First-principles data

At the DFT (r2SCAN) level, Ag4SbPS6 in Cm shows a formation energy of -0.23 eV/atom.

According to r2SCAN+U, VMgO2 in R-3m has a volume of 9.7 Å³/atom.

According to DFT (r2SCAN), Ga2Sb2Te5 in P-3m1 (carriers: electrons, per-atom: 0.05) has a superconducting temperature with 0.05 electrons per atom in r2SCAN of 11.8 K, a superconducting temperature by anisotropic theory with 0.05 electrons per atom in r2SCAN of 12.8 K, an electron-phonon coupling λ with 0.05 electrons per atom in r2SCAN of 1.68 and a logarithmic mean energy of the phonons that couple with 0.05 electrons per atom in r2SCAN of 6.8 meV.

At the DFT (r2SCAN) level, Ta2B in I4/mcm shows a shear modulus of 193 GPa and a Young's modulus of 465 GPa.

At the DFT (r2SCAN) level, GaPt2Ge3 in P-4m2 shows a volume of 17.9 Å³/atom.

At the DFT (r2SCAN) level, CoSb3 (cobalt triantimonide) in Im-3 shows a shear modulus of 66 GPa and a Young's modulus of 160 GPa. Measurements on it find a shear modulus of 60 GPa (skutterudite, 298 K, 99% dense) and a Young's modulus of 136 GPa (skutterudite, 298 K, 99% dense).

According to a fit to the RPA's screening (on r2SCAN's bands), Pb4CaTe5 in I4/m has an inverse range of the screening of 1.14 Å⁻¹.

At the DFT (r2SCAN) level, the (10-11) surface of Co2Sn3Se3 in R-3 (no spin) (remark: may be polar) shows a surface energy of 0.84 J/m2.